DFT results

With r2SCAN, we obtain for Mg2Ge2AsP3 [C2, No. 5] a G of 34 GPa and a tensile modulus of 87 GPa. With r2SCAN, we obtain for CoNi4Be [P4/mmm] a G of 106 GPa and a tensile modulus of 272 GPa. With r2SCAN, we obtain for Fe8Pt [I4/mmm] a G of 72 GPa and a tensile modulus of 192 GPa. Calculations on ScInO3 [R-3, No. 148] with r2SCAN yield a G of 77 GPa and a tensile modulus of 204 GPa.